compound	space group	theory	modulus of elasticity in shear [GPa]	modulus of elasticity in tension [GPa]
monoclinic B1 Co10 Ni2 P11	Pm, monoclinic	PBEsol	116	297
tetragonal Cr1 O6 Ti2	I4₁/amd, tetragonal	r2SCAN	56	155
orthorhombic Al1 Be1 N4 P1 Zn1	Pna2₁, orthorhombic	r2SCAN	140	344
monoclinic Al1 Fe1 O7 Zn4	P2/m, monoclinic	r²SCAN+U	23	61
orthorhombic Fe1 Na2 O4	Cmcm, orthorhombic	r²SCAN+U+rVV10	21	54
hexagonal In1 Pa1 Pt2	P6₃/mmc, hexagonal	r2SCAN	50	135
BiSb3S6	P21/m	r²SCAN+rVV10	18	45
orthorhombic Cu3 Ir1	Pmmn, orthorhombic	r2SCAN	71	189
trigonal Al12 C12 Hf1 Zr2	P-3m1, trigonal	r2SCAN	133	322
orthorhombic MgGeN₂	Pna2₁, orthorhombic	r2SCAN	92	232
trigonal In2 N2 Nb1 Ti3	P3m1, trigonal	r2SCAN	87	220
Ca2ZnGeO5	Pnma	r2SCAN	62	162